First-principles data

| crystal | symmetry | expt. | method | result |
|---|---|---|---|---|
| AlPt4Sc2Si3 | P-4m2, tetragonal | - | r²SCAN | reflectance (450 nm) 43 %; reflectance (550 nm) 44 %; reflectance (633 nm) 48 %; reflectance (650 nm) 48 % |
| AcCu2NaF8 | I422, tetragonal | - | r2SCAN+U | magnetic moment 0.00 μB/atom |
| B-type holmium oxide | - | refractive index = 2.03 (B, at 589 nm) | r2SCAN shifted to the HSE06 gap | refractive index at 589 nm (at 10° from a) 1.95; refractive index at 589 nm (at 20° from c) 1.99; refractive index at 589 nm (along b) 2.00 |
| InYBa3S6 | R-3c, rhombohedral | - | r2SCAN+rVV10 | mean Bader charge (Ba) 1.49 e; mean Bader charge (Y) 2.01 e; mean Bader charge (In) 1.39 e; mean Bader charge (S) -1.31 e |
| HfNp3K4S8 | R-3m, rhombohedral | - | r2SCAN+rVV10 | nearest neighbours (Hf–S) 2.62 Å; nearest neighbours (Np–S) 2.80 Å; nearest neighbours (K–S) 3.12 Å |
| Al4ZnRu3 | P4/mmm, tetragonal | - | r²SCAN | field gradient Vzz (Zn) 0.23 ×10²¹ V/m²; field gradient's asymmetry (Zn) 0.00; quadrupole coupling size (Zn) 0.671 MHz; highest NQR line (Zn) 0.201 MHz; field gradient Vzz (Al) -1.16 ×10²¹ V/m²; field gradient's asymmetry (Al) 0.44 |
| NpAcO5 | Immm, orthorhombic | - | HSE | calculated least direct gap 3.11 eV; calculated band gap with spin-orbit coupling 2.44 eV; calculated least direct gap with spin-orbit coupling 2.68 eV |
| C2H4O2N2 | P21/c, monoclinic | - | r2SCAN+rVV10 | distance to the next valence band 0.35 eV |
| Ni2Zr3 | P4/mbm, tetragonal | - | r²SCAN | formation energy -0.31 eV/atom |
| V2Dy2O7 | Fd-3m, cubic | - | r2SCAN+U | mean Bader basin volume (Dy) 12.8 Å³; mean Bader basin volume (V) 7.0 Å³; mean Bader basin volume (O) 12.2 Å³ |
| InIrRhNb | I-4m2, tetragonal | - | r²SCAN | permittivity at 633 nm (ε1) 17; permittivity at 633 nm (ε2) 24 |
| Sr2CsCl5 | Immm, orthorhombic | - | r2SCAN+rVV10 | nearest neighbours (Sr–Cl) 2.82 Å; nearest neighbours (Cs–Cl) 3.64 Å |
| AlZr4Si | P4/mcc, tetragonal | - | r²SCAN | colour CIELAB (L*) 77; colour CIELAB (a*) -2; colour CIELAB (b*) 4; colour CIELAB (C*) 4 |
| NiPdNbTe3 | P21/m | - | r2SCAN+rVV10 | calculated band gap with spin-orbit coupling 0.00 eV |
| C15H14F3N3O3 | P-1, triclinic | - | r2SCAN+rVV10 | electrons per atom (filled shells, N 2p) 3.5; band centre from the valence band top (filled shells, N 2p) -4.63 eV; electrons per atom (filled shells, F 2p) 5.2; band centre from the valence band top (filled shells, F 2p) -6.45 eV |
| RbTlPaCl6 | P-31c | - | r2SCAN+rVV10 | sizes of spin moments (with spin-orbit coupling, Pa) 0.85 μB; net spin moment (with spin-orbit coupling) 0.93 μB per formula unit |